W-O bond breaking by H₃PO₄(aq) in WO₃ modeled as a WO₂(OH)-OWO₂OH cluster, 1 more explicit water molecule(s), etchant 1 M, mechanism in which the metal first takes up the new group by r²SCAN-D4/SMD//B3LYP-D4 (remark: this method missed its lab check; the metal has fewer neighbors than in many solids, so may react far more easily than its film; the metal may hold too few waters; ωB97M-V's barriers on metals are below measured ones; forms with a further bridge, which can be much lower, were left out) => Gibbs free energy barrier at 25 °C (largest rise from the reactants or any preceding minimum) 35.5 kJ/mol, common logarithm of the transition-state theory (TST) rate per bond per second in 1 molar etchant at 25 °C 6.6
aqueous cleavage of the Si-P bond of SiH2(OH)-PH2 (a cluster model of phosphorus-doped silicon) by water (helped by NH3), 3 additional explicit water molecules, 1 M etchant, associative mechanism by r²SCAN-D4/SMD//B3LYP-D4 (remark: this method missed its lab check) => Gibbs free energy barrier at 25 °C (largest rise from the reactants or any preceding minimum) 43.3 kJ/mol, common logarithm of the transition-state theory (TST) rate per bond per second in 1 molar etchant at 25 °C 5.2
Si nitride Si-N bond cleavage by H₂F₃⁻ (Si(NHSiH₃)₂(NH₂)-NH₂ cluster, aqueous phase), 3 additional explicit water molecules, 1 M etchant, associative mechanism by PBE0-D3(BJ)/SMD//B3LYP-D4 (remark: this method missed its lab check; another path, with a much lower barrier, may be taken instead; a deeper minimum may come first, from which it would be higher; ωB97M-V's Si-N barriers are far below those from measured etch rates) => Gibbs free energy barrier at 25 °C (largest rise from the reactants or any preceding minimum) 25.5 kJ/mol, common logarithm of the transition-state theory (TST) rate per bond per second in 1 molar etchant at 25 °C 8.3
the aqueous cleavage of the Si-H bond of SiH(SiH3)F-H (a cluster model of silicon) by F⁻, 3 further explicit waters, etchant at 1 mol/L, associative path by PBE0-D3(BJ)/SMD//B3LYP-D4 (remark: this method missed its lab check) => Gibbs free energy barrier at 25 °C (largest rise from the reactants or any preceding minimum) 83.9 kJ/mol, common logarithm of the transition-state theory (TST) rate per bond per second in 1 molar etchant at 25 °C -1.9
aqueous oxidation of the Si-Sb bond of SiH2(OH)-SbH2 (a cluster model of antimony-doped silicon) by H2O2 with HF, 1 mol dm⁻³ preassociated etchant, 3 further water molecules treated explicitly, oxidation in one elementary step by ωB97M-V/SMD//B3LYP-D4 (remark: this method missed its lab check) => Gibbs free energy barrier at 25 °C (largest rise from the reactants or any preceding minimum) 91.4 kJ/mol, base-10 logarithm of the per-bond Eyring rate in s⁻¹ at 25 °C and a pre-associated etchant concentration of 1 mol L⁻¹ -3.2
the aqueous cleavage of the Si-O bond of Si(OSi(OH)3)2(OH)-OSi(OH)3 (a cluster model of SiO2) by H3PO4, 3 further explicit waters, etchant at 1 mol/L, associative path by ωB97M-V/C-PCM//B3LYP-D4 (remark: this method missed its lab check) => Gibbs free energy barrier at 25 °C (largest rise from the reactants or any preceding minimum) 69.4 kJ/mol, common logarithm of the transition-state theory (TST) rate per bond per second in 1 molar etchant at 25 °C 0.6
the aqueous cleavage of the Si-N bond of Si(NH2)2F-NHSiH3 (a cluster model of silicon nitride) by HF2⁻ with NH4⁺, 3 further explicit waters, etchant at 1 mol/L, its parts already together, an alternative to the lowest path found, associative path by PBE0-D3(BJ)/SMD//B3LYP-D4 (remark: this method missed its lab check; ωB97M-V's Si-N barriers are far below those from measured etch rates) => Gibbs free energy barrier at 25 °C (largest rise from the reactants or any preceding minimum) 57.7 kJ/mol
aqueous cleavage of the Si-C bond of SiF3-CH2SiH3 (a cluster model of SiC or SiCO) by F⁻ with NH4⁺, 3 more waters included explicitly, 1 mol dm⁻³ etchant with its components already associated, proceeds associatively by LC-ωPBE-D3(BJ)/SMD//B3LYP-D4 (remark: this method missed its lab check) => free energy of activation ΔG_act (25 °C, max. rise from reactants or any prior minimum, even off-path) 119.4 kJ/mol, base-10 logarithm of the per-bond Eyring rate in s⁻¹ at 25 °C and a pre-associated etchant concentration of 1 mol L⁻¹ -8.1
wet-chemical oxidation of the Si-Si bond in the native-oxide-on-silicon model cluster SiH(OSiH₃)(SiH₃)-SiH₃ by aqueous H₂O₂ containing NH₃, +3 explicit H2O, [preassociated etchant] = 1 M, stepwise oxidation by r²SCAN-D4/SMD//B3LYP-D4 (remark: this method missed its lab check) => Gibbs free energy barrier at 25 °C (largest rise from the reactants or any preceding minimum) 31.8 kJ/mol, base-10 logarithm of the per-bond Eyring rate in s⁻¹ at 25 °C and a pre-associated etchant concentration of 1 mol L⁻¹ 7.2
the aqueous cleavage of the Si-C bond of SiF3-C2H5 (a cluster model of a low-k film, as made or after a plasma) by HF2⁻, 3 further explicit waters, etchant at 1 mol/L, an alternative to the lowest path found, associative path by PBE0-D3(BJ)/SMD//B3LYP-D4 (remark: this method missed its lab check) => Gibbs free energy barrier at 25 °C (largest rise from the reactants or any preceding minimum) 125.9 kJ/mol
aqueous reaction of HF with B(OH)₂-OSi(OH)₃ (a model cluster for borosilicate glass) that breaks the B–O bond, 4 added explicit waters, c(etchant) = 1 mol/L, associative path instead of the lowest path located by ωB97M-V/SMD//B3LYP-D4 (remark: this method missed its lab check) => Gibbs free energy barrier at 25 °C (largest rise from the reactants or any preceding minimum) 49.6 kJ/mol
the aqueous cleavage of the Si-O bond of Si(OSi(OH)3)F2-OSi(OH)3 (a cluster model of SiO2) by acid hydrolysis with H3O⁺, 3 further explicit waters, etchant at 1 mol/L, an alternative to the lowest path found, associative path by ωB97M-V/C-PCM//B3LYP-D4 (remark: this method missed its lab check; probably too high, as the hydronium must stay beside the bond) => Gibbs free energy barrier at 25 °C (largest rise from the reactants or any preceding minimum) 94.4 kJ/mol
the aqueous cleavage of the Ge-O bond of Ge(SiH3)3-OH (a cluster model of SiGe) by HF, 3 further explicit waters, etchant at 1 mol/L, direct path with no adduct by r²SCAN-D4/SMD//B3LYP-D4 (remark: this method missed its lab check) => Gibbs free energy barrier at 25 °C (largest rise from the reactants or any preceding minimum) 60.8 kJ/mol, common logarithm of the transition-state theory (TST) rate per bond per second in 1 molar etchant at 25 °C 2.1
aqueous cleavage of the Si-O bond of SiF-O at a corner of the prism Si6O9, on the edge between its two triangles, whose other corners bear H (a cluster model of SiO2) by OH⁻, 3 additional explicit water molecules, 1 M etchant, associative mechanism by r²SCAN-D4/SMD//B3LYP-D4 (remark: this method missed its lab check) => Gibbs free energy barrier at 25 °C (largest rise from the reactants or any preceding minimum) 44.1 kJ/mol, common logarithm of the transition-state theory (TST) rate per bond per second in 1 molar etchant at 25 °C 5.1
the aqueous cleavage of the Si-N bond of Si(OSi(OH)3)(OH)2-NHSiH3 (a cluster model of nitride with silica on it) by HO2⁻ (keeping its O-O bond), 3 further explicit waters, etchant at 1 mol/L, an alternative to the lowest path found, associative path by ωB97M-V/C-PCM//B3LYP-D4 (remark: this method missed its lab check; ωB97M-V's Si-N barriers are far below those from measured etch rates) => Gibbs free energy barrier at 25 °C (largest rise from the reactants or any preceding minimum) 58.2 kJ/mol
aqueous cleavage of the B-O bond of B(OH)2-OPO(OH)2 (a cluster model of borophosphosilicate glass) by H3PO4, 3 additional explicit water molecules, 1 M etchant, associative mechanism by r²SCAN-D4/SMD//B3LYP-D4 (remark: this method missed its lab check; a lower path may exist) => Gibbs free energy barrier at 25 °C (largest rise from the reactants or any preceding minimum) 21.3 kJ/mol, common logarithm of the transition-state theory (TST) rate per bond per second in 1 molar etchant at 25 °C 9.1
HF cleavage of the Si-O bond in Si(C₆H₅)(OH)₂-OSiH₃, a cluster model of a low-k film or silane monolayer, in aqueous solution, 3 additional explicit water molecules, 1 M etchant, associative mechanism by PBE0-D3(BJ)/SMD//B3LYP-D4 (remark: this method missed its lab check) => Gibbs free energy barrier at 25 °C (largest rise from the reactants or any preceding minimum) 54.5 kJ/mol, common logarithm of the transition-state theory (TST) rate per bond per second in 1 molar etchant at 25 °C 3.2
H₃O⁺-mediated Si–O bond hydrolysis in Si(OSiH₃)₂F–OSiH₃ (SiO₂ cluster model) in aqueous solution, 3 added explicit waters, c(etchant) = 1 mol/L, associative path instead of the lowest path located by PBE0-D3(BJ)/SMD//B3LYP-D4 (remark: this method missed its lab check; probably too high, as the hydronium must stay beside the bond) => Gibbs free energy barrier at 25 °C (largest rise from the reactants or any preceding minimum) 91.2 kJ/mol
cleavage of the Ti–O bond by aqueous F⁻ in the Ti(OH)F₂-OTi(OH)₃ cluster model of TiO₂, 1 M etchant, 3 extra explicit solvent waters, competing path to the lowest found, bond from metal to incoming group forms first by PBE0-D3(BJ)/SMD//B3LYP-D4 (remark: this method missed its lab check; rough, as a constrained structure stands in for a saddle; the metal has fewer neighbors than in many solids, so may react far more easily than its film; the metal may hold too few waters; ωB97M-V's barriers on metals are below measured ones; forms with a further bridge, which can be much lower, were left out) => Gibbs free energy barrier at 25 °C (largest rise from the reactants or any preceding minimum) 58.3 kJ/mol
aqueous hydrolysis of the silicon model compound Si(OH)₃-SiH₂SiH₃ at the Si-Si bond, 3 additional explicit water molecules, pure water, associative mechanism by ωB97M-V/C-PCM//B3LYP-D4 (remark: this method missed its lab check) => Gibbs free energy barrier at 25 °C (largest rise from the reactants or any preceding minimum) 96.8 kJ/mol, log10(k_Eyring/s⁻¹) per bond at 25 °C in pure water -4.2
the aqueous cleavage of the Ge-O bond of Ge(OH)2F-OSiH3 (a cluster model of SiGe's oxide) by H3PO4, 3 further explicit waters, etchant at 1 mol/L, an alternative to the lowest path found, associative path by ωB97M-V/SMD//B3LYP-D4 (remark: this method missed its lab check) => Gibbs free energy barrier at 25 °C (largest rise from the reactants or any preceding minimum) 57.9 kJ/mol
HO₂⁻-mediated cleavage of the Si-N bond of the silicon nitride cluster model Si(NHSiH₃)₃-NH₂ in water, the O-O bond of HO₂⁻ staying intact, 3 additional explicit water molecules, 1 M etchant, associative mechanism by r²SCAN-D4/SMD//B3LYP-D4 (remark: this method missed its lab check; ωB97M-V's Si-N barriers are far below those from measured etch rates) => Gibbs free energy barrier at 25 °C (largest rise from the reactants or any preceding minimum) 36.0 kJ/mol, common logarithm of the transition-state theory (TST) rate per bond per second in 1 molar etchant at 25 °C 6.5
NH₃-aided aqueous reaction of water with the SiGe model cluster Ge(SiH₃)₂(OH)-SiH₃ that breaks the Ge–Si bond, 3 additional explicit water molecules, 1 M etchant, associative mechanism by r²SCAN-D4/SMD//B3LYP-D4 (remark: this method missed its lab check; ωB97M-V's barriers for Ge and SiGe are far above those from measured etch rates) => Gibbs free energy barrier at 25 °C (largest rise from the reactants or any preceding minimum) 114.3 kJ/mol, common logarithm of the transition-state theory (TST) rate per bond per second in 1 molar etchant at 25 °C -7.2
W-O bond breaking by HF(aq) in WO₃ modeled as a WO₂(OH)-OWO₂OH cluster, 1 M etchant, 6 extra explicit solvent waters, competing path to the lowest found, bond from metal to incoming group forms first by LC-ωPBE-D3(BJ)/SMD//B3LYP-D4 (remark: this method missed its lab check; the vibrations don't confirm a saddle; the metal has fewer neighbors than in many solids, so may react far more easily than its film; the metal may hold too few waters; ωB97M-V's barriers on metals are below measured ones; forms with a further bridge, which can be much lower, were left out) => Gibbs free energy barrier at 25 °C (largest rise from the reactants or any preceding minimum) 68.3 kJ/mol
Si–N bond cleavage in the silicon nitride cluster model Si(NHSiH₃)(OH)₂-NHSiH₃ by two HF molecules in aqueous solution, 3 more waters included explicitly, 1 mol dm⁻³ etchant with its components already associated, proceeds associatively by ωB97M-V/C-PCM//B3LYP-D4 (remark: this method missed its lab check; ωB97M-V's Si-N barriers are far below those from measured etch rates) => Gibbs free energy barrier at 25 °C (largest rise from the reactants or any preceding minimum) 43.8 kJ/mol, base-10 logarithm of the per-bond Eyring rate in s⁻¹ at 25 °C and a pre-associated etchant concentration of 1 mol L⁻¹ 5.1
aqueous cleavage of the B-O bond of B(OH)F-OSi(OH)₃ (a cluster model of borosilicate glass) by HF with H₃PO₄, 3 additional explicit waters, 1 M preassociated etchant, second alternative path, associative mechanism by LC-ωPBE-D3(BJ)/SMD//B3LYP-D4 (remark: this method missed its lab check) => Gibbs free energy barrier at 25 °C (largest rise from the reactants or any preceding minimum) 57.9 kJ/mol
the aqueous cleavage of the Ga-N bond of Ga(OH)F(H2O)-NHGa(OH)2(H2O) (a cluster model of GaN) by OH⁻, 3 further explicit waters, etchant at 1 mol/L, hydrolysis by LC-ωPBE-D3(BJ)/SMD//B3LYP-D4 (remark: this method missed its lab check; the metal has fewer neighbors than in many solids, so may react far more easily than its film; the metal may hold too few waters; ωB97M-V's barriers on metals are below measured ones; forms with a further bridge, which can be much lower, were left out) => Gibbs free energy barrier at 25 °C (largest rise from the reactants or any preceding minimum) 58.2 kJ/mol, common logarithm of the transition-state theory (TST) rate per bond per second in 1 molar etchant at 25 °C 2.6
aqueous oxidation of the Ge-Si bond in GeH₂(OH)-SiH₃, a cluster model of SiGe, by peracetic acid with HF, +3 explicit H2O, [preassociated etchant] = 1 M, stepwise oxidation by PBE0-D3(BJ)/SMD//B3LYP-D4 (remark: this method missed its lab check; ωB97M-V's barriers for Ge and SiGe are far above those from measured etch rates) => Gibbs free energy barrier at 25 °C (largest rise from the reactants or any preceding minimum) 86.3 kJ/mol, base-10 logarithm of the per-bond Eyring rate in s⁻¹ at 25 °C and a pre-associated etchant concentration of 1 mol L⁻¹ -2.3
Si-H oxidation in Si(SiH₃)F₂-H by H₂O₂ with F⁻ in water (Si cluster model), +3 explicit H2O, [preassociated etchant] = 1 M, stepwise oxidation by ωB97M-V/C-PCM//B3LYP-D4 (remark: this method missed its lab check) => free energy of activation ΔG_act (25 °C, max. rise from reactants or any prior minimum, even off-path) 79.2 kJ/mol, base-10 logarithm of the per-bond Eyring rate in s⁻¹ at 25 °C and a pre-associated etchant concentration of 1 mol L⁻¹ -1.1
SiH(NH₂)₂-H + HO₂⁻ reaction in water oxidizing the Si-H bond (cluster model of hydrogen-rich nitride or polysilazane), 3 additional explicit waters, etchant concentration 1 mol L⁻¹, via a stepwise oxidation mechanism, not the lowest route located by r²SCAN-D4/SMD//B3LYP-D4 (remark: this method missed its lab check) => Gibbs free energy barrier at 25 °C (largest rise from the reactants or any preceding minimum) 41.8 kJ/mol
aqueous hydrolysis of the silicon model compound Si(SiH₃)F₂-SiH₃ at the Si-Si bond, associative mechanism in pure water, 4 extra explicit H2O, alternative to the lowest-energy path found by LC-ωPBE-D3(BJ)/SMD//B3LYP-D4 (remark: this method missed its lab check) => Gibbs free energy barrier at 25 °C (largest rise from the reactants or any preceding minimum) 96.9 kJ/mol
Ga-O bond breaking by HF(aq) in Ga₂O₃ modeled as a GaF₂(H₂O)-OGa(OH)₂(H₂O) cluster, 3 extra explicit H2O, [etchant] = 1 M, incoming ligand coordinates to the metal first by LC-ωPBE-D3(BJ)/SMD//B3LYP-D4 (remark: this method missed its lab check; the metal has fewer neighbors than in many solids, so may react far more easily than its film; the metal may hold too few waters; ωB97M-V's barriers on metals are below measured ones; forms with a further bridge, which can be much lower, were left out) => Gibbs free energy barrier at 25 °C (largest rise from the reactants or any preceding minimum) 36.7 kJ/mol, common logarithm of the transition-state theory (TST) rate per bond per second in 1 molar etchant at 25 °C 6.4